Simulation summary

Task: estimate the RPA@r²SCAN result for HfN$_{2}$Zn (P3m1, #156).
Answer: formation energy -1.10 eV per atom

Q: What does r²SCAN+rVV10 give for Ba$_{2}$Cl$_{2}$SiSr (Immm, #71)?
A: The formation energy is -1.71 eV per atom.

Q: What does HSE06 give for AsBIn$_{4}$P$_{2}$Sb$_{2}$ (Cm, #8)?
A: The formation energy is -0.12 eV per atom.

Q: What does r²SCAN+rVV10 give for ordered Sn$_{0.2}$Ge$_{0.4}$Si$_{0.4}$ (R3m, #160)?
A: The formation energy is 0.10 eV per atom.

Task: estimate the WC result for K2NiF4-type Ca$_{2}$O$_{4}$Si (I4/mmm, #139) (remark: doubtful: it includes the strain energy of another functional's geometry).
Answer: formation energy -3.04 eV per atom
Experimentally, Ca2O4Si (phase not stated) has a formation enthalpy of -2328.4 kJ/mol (298 K).

Task: estimate the PET-OMAD-S (machine-learned potential) result for Pb$_{2}$Sc$_{3}$ (R$\bar{3}$m, #166).
Answer: formation energy -0.31 eV per atom

Task: estimate the MS1 result for CsRbLi2BrCl3 (Cm).
Answer: formation energy -1.97 eV per atom

Q: What does PBEsol give for RbAgAlF6 (C2)?
A: The formation energy is -2.56 eV per atom.

Task: estimate the HSE06+D3(BJ) result for S$_{2}$Se$_{4}$Sn$_{2}$Ti (C2/m, #12) (remark: doubtful: it includes the strain energy of another functional's geometry).
Answer: formation energy -0.71 eV per atom

Q: What does r²SCAN+D3(BJ) give for LiNbO3 (P-1)?
A: The formation energy is -2.76 eV per atom.
Experimentally, LiNbO3 (R3c) has a formation enthalpy of -1338 kJ/mol, or -2.774 eV/atom.

Q: What does optB88-vdW give for RuSbAs (P21/c) (remark: doubtful: it includes the strain energy of another functional's geometry)?
A: The formation energy is -0.11 eV per atom.

Q: What does LDA give for CoGaRe$_{2}$ (F$\bar{4}$3m, #216) (remark: doubtful: it includes the strain energy of another functional's geometry)?
A: The formation energy is 0.16 eV per atom.

Task: estimate the r2SCAN result for C$_{4}$Hf$_{3}$V (Pm$\bar{3}$m, #221).
Answer: formation energy -0.91 eV per atom

Task: estimate the r2SCAN result for InIrLiNb (F$\bar{4}$3m, #216).
Answer: formation energy -0.54 eV per atom

Task: estimate the PBEsol result for AlI$_{4}$Li (I$\bar{4}$, #82).
Answer: formation energy -1.05 eV per atom

Task: estimate the vdW-DF-C09 result for ZnSn3O4 (Pmm2).
Answer: formation energy -1.36 eV per atom

Task: estimate the revTPSS result for AgAuInY (F$\bar{4}$3m, #216).
Answer: formation energy -0.57 eV per atom

Q: What does SCAN give for Au$_{2}$HgScSi$_{2}$ (P$\bar{6}$m2, #187) (remark: doubtful: it includes the strain energy of another functional's geometry)?
A: The formation energy is -0.40 eV per atom.

Task: estimate the r2SCAN result for RbBr2 (C2/m).
Answer: formation energy -1.48 eV per atom

Task: estimate the HSE06 result for NiPdSn$_{4}$ (R$\bar{3}$m, #166).
Answer: formation energy -0.31 eV per atom

Task: estimate the OFR2 result for CZr (P6/mmm, #191).
Answer: formation energy -0.30 eV per atom
Measurements on CZr (Fm-3m) find a formation enthalpy of -44.1 kcal/mol (298 K).

Task: estimate the LDA result for ordered Sc$_{0.5}$In$_{0.25}$Al$_{0.25}$N (P2/m, #10).
Answer: formation energy -1.50 eV per atom

Task: estimate the MACE-MPA-0 (machine-learned potential) result for ScAlO3 (R3c).
Answer: formation energy -3.39 eV per atom

Task: estimate the LDA result for ordered Cd$_{0.625}$Hg$_{0.375}$S (P3m1, #156) (remark: doubtful: it includes the strain energy of another functional's geometry).
Answer: formation energy -0.52 eV per atom